With rev-vdW-DF2, we obtain for the band of the Si-Si stretch of SiH2 bonded to two Si (mixed with the motion of the slab's own bonds; the lower in wavenumber of 2 such; one mode per cell) at the reacting site before the step SiH2* → Si* + H2(g) (bridging the two atoms of one dimer (Si and Si)) on slab of Si(001) with an otherwise unterminated 2×1 surface (2.4 nm² surface cell) (remark: not checked against measurements; less sure, as it couples to atoms that were held) an absolute IR intensity A per cell (E-field perpendicular to the surface) of 0.0 km/mol.